Simulation summary

1. a Si vacancy near the interface of HfO2/SiO2 on Si(110), 6.5 Å into the Si from interface 1, the upper (110) face of Si against SiO2, at a site bonded to 4 Si: HSE (remark: one site in one model; this method missed its lab check) a_iso (29Si, atom with the most spin, q = -1) -352.3 MHz
2. vacancy on the C site near the interface of SiO2 on the polar faces of 4H-polytype SiC, model 3, in 4H-SiC, 3.8 Å from Si-face SiO2/4H-SiC(0001) interface 1, site coordinated by 4 Si: HSE (remark: one site in one model; this method missed its lab check) a_iso (29Si, atom with the most spin, q = +1) -168.4 MHz